When PbSO4 in I41/a is calculated with DFT-PBEsol, the volume is 13.1 Å³/atom.

We ran our DFT code (r2SCAN) on InP doped to 10^16.5 cm⁻³ with beryllium and grown at 1000 °C with the anion chemical potential a fraction 0.88 of the way from the anion-poor to the anion-rich limit (remark: in holes, at the solubility limit) and found that its log10 of the doping limit per cm³ is 18.12.

We ran DFT (r2SCAN) on a (111)-oriented surface of NiPtGe in P4/nmm (without spin polarization) and found that its surface energy is 1.29 J/m2.

When ScCu₄Al₆Si₂ in Immm is calculated with DFT (r2SCAN), the volume is 14.4 Å³/atom.

We ran our DFT code (r2SCAN) on ZnTe with a CdTe content of 10% and arsenic doping of 10^18.2 cm⁻³, for a growth temperature of 500 °C and an anion share of 0.4 (remark: an upper limit) and found that its log10 of the compensating charge per cm³ is 12.

When Ba₃Ga₂O₅Br₂ in I4/mmm is calculated with r2SCAN+rVV10, the formation energy is -2.54 eV/atom.

We ran DFT-PBE on Nd2NiAs2 in P-4m2 and found that its volume is 23.2 Å³/atom.

We ran r2SCAN+rVV10 on Yb3Au2Te4 in F-43m and found that its density is 9.44 g/cm³, its energy above competing phases is 25 meV/atom, its cohesive energy is 3.93 eV/atom and its states at Fermi level is 0.41 per eV per atom.

We ran PET-MAD, anharmonic (SCPH), on a structure that the potential relaxed and DFT didn't on TlCu₄Se₃ in P4/mmm (temperature: 300) and found that its lowest static frequency in the superlattice at 300 K by SCPH in a learned potential is 17 cm⁻¹, its static frequency of the softest mode that doubles the cell at 300 K by SCPH in a learned potential is 18 cm⁻¹, its anharmonicity σ, with zero-point motion, at 300 K by SCPH in a learned potential is 0.48, its vibrational free energy at 300 K by SCPH in a learned potential is -66.2 meV per atom, its temperature from which it is stable by SCPH in a learned potential is 0.0 K and its anharmonicity σ, without zero-point motion, at 300 K by SCPH in a learned potential is 0.48.

When the Rh/Co₂/Re₁/Ag₁ stack under +2.2% strain is calculated with DFT-PBEsol, the strain energy of magnet and cap is 1.53 J/m².

We ran hybrid DFT (HSE06) on Tl₄OF₂ in I4̄2m and found that its calculated least direct gap is 2.22 eV.

We ran r2SCAN+rVV10 on Tl₂AlSe₂Br in I4̄m2 and found that its volume is 27.3 Å³/atom.

When CaAlGeH in R-3m is calculated with r2SCAN+rVV10, the volume is 18.1 Å³/atom.

When Al-doped 4H-SiC (N_Al = 10^20.2 cm⁻³, T_growth = 1800 °C, anion share = 0.8) is calculated with VASP (PBEsol), the log10 of the holes per cm³ is 19.77, the log10 of the solubility per cm³ is 20.30 and the supersaturation is -0.111 eV.

When Be₃HCO₃(OH) in P1 is calculated with DFT (r2SCAN), the electronic permittivity by r2SCAN is 2.92.

We ran DFT-PBEsol on LaMgAlS₄ in Ama2 and found that its volume is 22.1 Å³/atom.